Calculated properties

Sr23CuHf4O32 (Cm); r2SCAN0; mass density: 5.34 g cm⁻³; decomposition energy ΔE<sub>d</sub> (compound minus competing phases): 55 meV atom⁻¹
Nd<sub>3</sub>Ni<sub>2</sub>Sn<sub>7</sub>(100) (Cmmm, orthorhombic), NSP calculation; r²SCAN; work function: 4.00 eV
BaCu2Te2 (Pnma), (201) surface; r2SCAN+rVV10; surface energy σ: 0.59 J m-2
ZrTeSe(11-20) (P3m1, trigonal); r²SCAN (remark: on (11−20), next to Te and Zr); dissociation barrier of adsorbed H<sub>2</sub> (r2SCAN): 0.99 eV; r2SCAN E<sub>act</sub> for surface dissociation of H<sub>2</sub> (gas-phase initial state): 0.751 eV; r2SCAN dissociative adsorption energy of H<sub>2</sub> (adjacent fragments): 0.55 eV; DFT-r2SCAN transition-state energy for bond cleavage in H<sub>2</sub>: 0.75 eV